Simulation summary

| compound | space group | system | theory | remark | result |
|---|---|---|---|---|---|
| InGaAl5As7 | Cm | - | vdW-DF-C09 | - | reciprocal of the direction-averaged inverse hole effective mass 0.188 mₑ |
| Al1 Ga1 In2 N4 | Pm | (010) plane strained biaxially by +3%, remaining dimensions unchanged | GFN1-xTB (tight binding) | - | strain energy 15.66 meV atom⁻¹; average in-plane stress (tensile positive) 5.331 GPa |
| AlB2-type TiB$_{2}$ | P6/mmm | under +3.38% shear between [0001] and [1$\bar{1}$00] | r²SCAN | without LO-TO splitting | highest optical phonon frequency at Γ 895 1/cm |
| Ga1 In1 O3 | R$\bar{3}$ | - | SevenNet-0 (machine-learned potential) | without LO-TO splitting | highest optical phonon frequency at Γ 608 1/cm |